{"compound": "Os2ZrSi", "space_group": "#225", "method": "PBE", "average volume per atom [Å³/atom]": 15.3}
{"compound": "Mg3(O2)4", "space_group": "#166", "method": "r2SCAN+rVV10", "calculated minimum direct band gap [eV]": 0.25}
{"compound": "HfMoO4(SeO3)", "space_group": "#143", "method": "r2SCAN+D4", "average volume per atom [Å³/atom]": 17.4}
{"compound": "As4S4·2H2O", "space_group": "C2", "method": "r2SCAN+D4", "net magnetization [μB per atom]": 0.00}
{"compound": "C14 ZrV2", "method": "PBE", "formation energy per atom [eV atom⁻¹]": 0.03}
{"compound": "NiCrO(AsO4)", "space_group": "C2/c", "method": "HSE06", "calculated energy band gap [eV]": 3.45}
{"compound": "NaCu3I4", "space_group": "#215", "method": "r2SCAN+rVV10", "theoretical density [g/cm^3]": 5.00, "atomization energy per atom [eV atom⁻¹]": 2.83}
{"compound": "Ba2Mn2PdSb4", "space_group": "#99", "method": "r²SCAN", "net magnetization [μB per atom]": 0.00}